Simulation summary

TiSi2-type titanium digermanide, ε = +3% along [100], all other strain components zero by HISS+SOC => electronic DOS in a window of about ±0.2 eV centered on the Fermi energy 0.258 states/eV per atom, ΔE vs. the undeformed cell 10.24 meV atom⁻¹, axial stress under uniaxial loading (tensile positive) 6.862 GPa
trigonal ScNb3C2P2 (P3m1) by HSE06 hybrid DFT => electronic DOS in a window of about ±0.2 eV centered on the Fermi energy 0.194 states/eV per atom
orthorhombic Mg6Pd2AlGa (Pmm2) by HSE06 hybrid DFT => electronic DOS in a window of about ±0.2 eV centered on the Fermi energy 0.302 states/eV per atom
orthorhombic MoAl (Pmma) by r2SCAN meta-GGA => electronic DOS in a window of about ±0.2 eV centered on the Fermi energy 0.530 states/eV per atom, mean carrier speed at the Fermi energy 5.453 10⁵ m/s
monoclinic Ti5Ge2Si3 (P2/m) by LAK => electronic DOS in a window of about ±0.2 eV centered on the Fermi energy 0.472 states/eV per atom
AuCo2Sn2 (Pmma) by WC => electronic DOS in a window of about ±0.2 eV centered on the Fermi energy 0.662 states/eV per atom, spin polarisation near the Fermi level -17.74 %, largest single-site spin moment (m_max) 0.421 μB
Ge2Si5C (P3m1), at 12 GPa by LAK => electronic DOS in a window of about ±0.2 eV centered on the Fermi energy 0.083 states/eV per atom
hexagonal YRu2Cd3 (P6/mmm) by r²SCAN+D3(BJ) => electronic DOS in a window of about ±0.2 eV centered on the Fermi energy 0.946 states/eV per atom
palladium (Pd), (111) biaxial strain, ε = -1.5% by vdW-DF3-opt1 => electronic DOS in a window of about ±0.2 eV centered on the Fermi energy 2.205 states/eV per atom, mean carrier speed at the Fermi energy 2.950 10⁵ m/s
cubic Mn2CoIn (F-43m), (001) biaxial strain, ε = +2.4% by SOGGA (remark: doubtful) => electronic DOS in a window of about ±0.2 eV centered on the Fermi energy 0.686 states/eV per atom, mean carrier speed at the Fermi energy 1.903 10⁵ m/s, spin polarisation near the Fermi level -4.72 %, largest single-site spin moment (m_max) 3.173 μB
Y4Au2InGa (R-3m) by SCAN => electronic DOS in a window of about ±0.2 eV centered on the Fermi energy 0.516 states/eV per atom
rhombohedral SnPbAs2 (R3m), +3.6% shear deformation between [11-20] and [1-100] by HSE12 => electronic DOS in a window of about ±0.2 eV centered on the Fermi energy 0.355 states/eV per atom, mean carrier speed at the Fermi energy 8.736 10⁵ m/s
hexagonal Na2Cd2GeSn (P-6m2) by r²SCAN+SOC => electronic DOS in a window of about ±0.2 eV centered on the Fermi energy 0.312 states/eV per atom
orthorhombic GeSeTe (Immm), external pressure of 1.5 GPa by rVV10 => electronic DOS in a window of about ±0.2 eV centered on the Fermi energy 0.363 states/eV per atom
hexagonal TiAu2 (P6/mmm) by r2SCAN meta-GGA => electronic DOS in a window of about ±0.2 eV centered on the Fermi energy 0.683 states/eV per atom, mean carrier speed at the Fermi energy 4.469 10⁵ m/s, modulus of rigidity (Hill average) 39.60 GPa, aggregate Young's modulus Y (VRH) 110.0 GPa, C11 252.7 GPa, C12 186.9 GPa
tetragonal CoRh (P4/nmm) by PBEsol+SOC (remark: doubtful) => electronic DOS in a window of about ±0.2 eV centered on the Fermi energy 1.330 states/eV per atom